First-principles data

Calculations on the (100) surface of Zr8Au [I4/mmm] (4.8 Å film) with r²SCAN+SOC yield a DOS within ~0.2 eV of E_F of 1.615 states/eV per atom.
Calculations on the (010) surface of HT-TiPtGe [Pnma] (7.7 Å film) with DFT (PBEsol) yield a DOS within ~0.2 eV of E_F of 0.839 states/eV per atom.
Calculations on a (100)-oriented Mn₃B₄ surface [Immm] (5.8 Å film) with hybrid DFT (HSE06) yield a DOS within ~0.2 eV of E_F of 0.239 states/eV per atom, a DOS spin polarization near E_F of -28.01 % and a highest spin moment of any atom of 3.664 Bohr magnetons.
Calculations on a (100)-oriented VPd₇ surface [I4/mmm] (3.9 Å film) with DFT (PBEsol) yield a DOS within ~0.2 eV of E_F of 0.805 states/eV per atom.
Calculations on a (110)-oriented Co₃GaAl₂ surface [P4/mmm] (8.0 Å film) with hybrid DFT (HSE06) yield a DOS within ~0.2 eV of E_F of 0.329 states/eV per atom.
Calculations on a (112̄0)-oriented VNiGa surface [P6̄m2] (10.1 Å film) with DFT (PBEsol) yield a DOS within ~0.2 eV of E_F of 1.171 states/eV per atom.
Calculations on a (100)-oriented CaRhGeSi₂ surface [I4mm] (4.2 Å film) with WC (remark: doubtful) yield a DOS within ~0.2 eV of E_F of 0.548 states/eV per atom.
Calculations on a (101̄0)-oriented Mg₃Y₃AuCu₂ surface [P6̄2m] (6.4 Å film) with DFT (r2SCAN) yield a DOS within ~0.2 eV of E_F of 0.959 states/eV per atom.
Calculations on a (11-20) film of Mg2InN (about 8 Å thick (on the ordered crystal's own axes), with Tl for the outermost In) with hybrid DFT (HSE06) (remark: doubtful) yield a DOS within ~0.2 eV of E_F of 0.192 states/eV per atom.
With hybrid DFT (HSE06), we obtain for the (010) surface of ZrRhAs [Pnma] (7.8 Å film) a DOS within ~0.2 eV of E_F of 0.402 states/eV per atom.
Calculations on a (111)-oriented USi₃ surface [Pm3̄m] (11.5 Å film) with DFT (PBEsol) yield a DOS within ~0.2 eV of E_F of 1.085 states/eV per atom.
Calculations on a (101̄1)-oriented ZrTa₂Ir₂Ga₂ surface [R3̄m] (3.7 Å film) with DFT (r2SCAN) yield a DOS within ~0.2 eV of E_F of 1.024 states/eV per atom.
Calculations on a (110)-oriented Hf₃SiC surface [Cmcm] (9.7 Å film) with DFT (r2SCAN) yield a DOS within ~0.2 eV of E_F of 0.548 states/eV per atom.
With DFT (LDA), we obtain for a (101) film of CuInSn (about 11 Å thick ({111} on the underlying cubic axes)) (remark: doubtful) a DOS within ~0.2 eV of E_F of 0.372 states/eV per atom.
Calculations on BaRhB [P4/nmm] with DFT (r2SCAN) yield a DOS within ~0.2 eV of E_F of 0.521 states/eV per atom.
With DFT (PBEsol), we obtain for the (010) surface of WMo2Ge6 [Immm] (4.1 Å film) a DOS within ~0.2 eV of E_F of 1.277 states/eV per atom.
With DFT (PBEsol), we obtain for LaPdAuSn2 [P4/nmm] a DOS within ~0.2 eV of E_F of 0.402 states/eV per atom.
Calculations on the (010) surface of Au3GeSb [P-1] (6.2 Å film) with DFT (r2SCAN) yield a DOS within ~0.2 eV of E_F of 0.380 states/eV per atom.
With DFT (PBEsol), we obtain for a (101̄0)-oriented Ca₂Cu₃Zn surface [P6₃/mmc] (4.6 Å film) a DOS within ~0.2 eV of E_F of 0.588 states/eV per atom.
With hybrid DFT (HSE06), we obtain for a (100)-oriented Mg₂Pd₂In₃ surface [C2/m] (13.7 Å film) (remark: doubtful) a DOS within ~0.2 eV of E_F of 0.396 states/eV per atom.
With optPBE-vdW, we obtain for CaBe2Ge2-type CeNi₂As₂ a DOS within ~0.2 eV of E_F of 1.503 states/eV per atom.
With v2-sregTM, we obtain for a (110)-oriented film of MgScZr₂ (about 9 Å thick) a DOS within ~0.2 eV of E_F of 1.417 states/eV per atom.
With DFT (r2SCAN), we obtain for the (110) surface of Rh5CoAl4 [P4/mmm] (6.3 Å film) a DOS within ~0.2 eV of E_F of 0.480 states/eV per atom, a DOS spin polarization near E_F of -20.29 % and a highest spin moment of any atom of 2.348 Bohr magnetons.
With HSE03, we obtain for a (100)-oriented Gd₂Au₂Sn surface [P4/mbm] (3.9 Å film) (remark: doubtful) a DOS within ~0.2 eV of E_F of 0.550 states/eV per atom.